Simulation summary

Crystal; Functional; Remark; Result
O diffusion in the Ru bulk; PBEsol; the same calculation in r2SCAN missed its lab check; migration energy of the O interstitial 1.04 eV
O diffusion along the Σ5(210)[001] STGB in fcc Ag; PBEsol; the same calculation in r2SCAN missed its lab check; "diffusion barrier of interstitial O along [001] 0.25 eV; diffusion barrier of interstitial O along [1-20] 0.33 eV"
O diffusing along the Σ11 (113)[1-10] STGB of fcc Al; PBEsol; the same calculation in r2SCAN missed its lab check; "diffusion barrier of interstitial O along [1-10] 0.69 eV; diffusion barrier of interstitial O along [33-2] 0.88 eV"